monoclinic Br2HgIn2Se3 (space group C2, monoclinic)
functional: r2SCAN+rVV10
net magnetic moment: 0.0 μB per atom

AgZnAuSiTe4 (space group I-4)
functional: r2SCAN+rVV10
net magnetic moment: 0.0 μB per atom

orthorhombic Si2W (space group Cccm, orthorhombic)
functional: r²SCAN
net magnetic moment: 0.0 μB per atom

monoclinic Ga4Hf5O16 (space group C2/m, monoclinic)
functional: r²SCAN
net magnetic moment: 0.0 μB per atom

cubic Bi28K4Pb11Sr28 (space group P23, cubic)
functional: r2SCAN+rVV10
net magnetic moment: 0.0 μB per atom

monoclinic As2O5 (space group C2/c, monoclinic)
functional: HSE
net magnetic moment: 0.0 μB per atom

hexagonal MgNa2Sn (space group P63/mmc, hexagonal)
functional: HSE06+D3
net magnetic moment: 0.0 μB per atom

rhombohedral InPSZn (space group R3m, rhombohedral)
functional: r2SCAN+rVV10
net magnetic moment: 0.0 μB per atom